Calculated properties

LDA predicts that a (11-20)-oriented surface of In4GaAs3Sb2 [R3m, rhombohedral] (d_slab = 6.6 Å) has an electron affinity of 4.61 eV.
r²SCAN gives a (11-20)-oriented surface of BaMgAgGa [R3m, rhombohedral] (d_slab = 7.0 Å) (remark: doubtful: it includes the strain energy of another functional's geometry) a surface energy of 0.68 J/m2.
RS-DDH gives neutral oxygen at an interstitial site in Na2AgCl3 [I4/mmm, tetragonal] (30-atom host supercell) a calculated widest gap near the Fermi level of 4.636 eV and a calculated gap between filled and empty levels of 4.636 eV.
HSE06 predicts that a (010)-oriented surface of SrYAgSTe2 [Cmcm, orthorhombic] (d_slab = 14.3 Å) has a mean distance to the nearest neighbour of 2.747 Å, a distance between the film's outermost nuclei of 12.59 Å and a shortest distance between two atoms of 2.608 Å.
r²SCAN gives a neutral arsenic vacancy defect (next to 4 Nb and 2 Ta) in TaNb7As3P5 [C2, monoclinic] (32-atom host supercell) a mean outward shift of the defect site's first shell of neighbours of -0.015 Å and a largest shift of a host atom of 0.053 Å.
r2SCAN+D3(BJ) gives a free-standing 2D crystal of V2Te3 [C2/m, monoclinic] (2-layer) a density of states within about 0.2 eV of the Fermi level of 0.550 states/eV per atom.
r²SCAN gives a (100)-oriented surface of RhAg2F8 [C2/m, monoclinic] (d_slab = 4.8 Å) a density of states within about 0.2 eV of the Fermi level of 0.331 states/eV per atom, a spin polarisation near the Fermi level of -91.93 % and a largest spin moment on one atom of 1.084 μB.
r²SCAN predicts that MgAg2SiTe4 [I-42m] has an energy of formation of -0.33 eV/atom.